When substitutional Pt on the Pd site (site 2 of 2) in monoclinic Pd2NiAg3Sn2 intermetallic (space group Pm) (1/8 substitution) is calculated with DFT-PBEsol, the density of states within about 0.4 eV of the Fermi level is 0.481 states/eV per atom.
When substitutional Hf on the Ba site in orthorhombic barium copper oxide (Ba2CuO3) (space group Immm) (1/10 substitution) is calculated with TM, the density of states within about 0.4 eV of the Fermi level is 0.196 states/eV per atom.
When cubic NbCoNiAl intermetallic (space group F-43m) is calculated with DFT-HSE06, the density of states within about 0.4 eV of the Fermi level is 0.427 states/eV per atom, the spin polarisation near the Fermi level is -5.43 % and the largest spin moment on one atom is 1.766 μB.
When Sr2PtAuAl12 (space group I4/mmm) is calculated with DFT-r2SCAN, the density of states within about 0.4 eV of the Fermi level is 0.232 states/eV per atom and the energy of mixing from SrPtAl6 and SrAuAl6 in the P4/mmm structure is -7.604 meV/atom.
When a neutral Hf-on-Ga antisite defect in trigonal hafnium gallium carbide (Hf10Ga6C) (space group P-31m) (34 atoms per supercell) is calculated with DFT-PBEsol, the density of states within about 0.4 eV of the Fermi level is 0.729 states/eV per atom.
When tetragonal TiV5Sn2 intermetallic (space group P-4m2) is calculated with DFT-r2SCAN, the density of states within about 0.4 eV of the Fermi level is 1.301 states/eV per atom.
We ran r2SCAN+SOC on a neutral Al-on-Zr antisite defect in hexagonal Zr2TiAl3 intermetallic (space group P6_3/mmc) (36 atoms per supercell) and found that its density of states within about 0.4 eV of the Fermi level is 0.788 states/eV per atom.
We ran DFT (LDA) on a neutral Fe-on-Co antisite defect in tetragonal barium iron cobalt phosphide (BaFeCoP2) (space group I-4m2) (25 atoms per supercell) and found that its density of states within about 0.4 eV of the Fermi level is 0.527 states/eV per atom.
When Nb8Al (space group Fmmm) is calculated with DFT-HSE06, the density of states within about 0.4 eV of the Fermi level is 0.797 states/eV per atom.
We ran vdW-DF3-opt2 on orthorhombic tantalum iridium silicide (TaIrSi) (space group Pnma) and found that its density of states within about 0.4 eV of the Fermi level is 0.318 states/eV per atom.
We ran DFT-PBEsol on Ba4Cu2O4IClBr2 (space group Amm2) (remark: doubtful: it relaxed to a cell whose proportions differ from the given one's by over 8%) and found that its density of states within about 0.4 eV of the Fermi level is 0.201 states/eV per atom and its energy of mixing from Ba2CuO2ClBr and Ba2CuO2IBr in the I4mm structure is 6.151 meV/atom.
We ran rMS-RPBEl on substitutional Cd on the Fe site in tetragonal scandium iron sulfide (Sc2FeS4) (space group I4_1/amd) (1/4 substitution) and found that its density of states within about 0.4 eV of the Fermi level is 0.153 states/eV per atom, its spin polarisation near the Fermi level is -96.27 %, its net spin moment of the cell is 12 μB and its largest spin moment on one atom is 3.372 μB.
We ran DFT-r2SCAN on the neutral Y self-interstitial in tetragonal Y3Au2Ga intermetallic (space group P4/mmm) (24 atoms per supercell) and found that its density of states within about 0.4 eV of the Fermi level is 0.551 states/eV per atom.
When substitutional I on the Se site in trigonal Bi4SeS (space group P-3m1) (1/6 substitution) is calculated with DFT-PBEsol, the density of states within about 0.4 eV of the Fermi level is 0.406 states/eV per atom.
When tetragonal CaNbSn intermetallic (space group I4/mmm) is calculated with DFT-r2SCAN, the density of states within about 0.4 eV of the Fermi level is 0.602 states/eV per atom.
We ran r2SCAN-L on a neutral Ge-on-Se antisite defect (3-fold site) in tetragonal Pd4GeSe8 (space group I-4m2) (26 atoms per supercell) and found that its density of states within about 0.4 eV of the Fermi level is 0.483 states/eV per atom.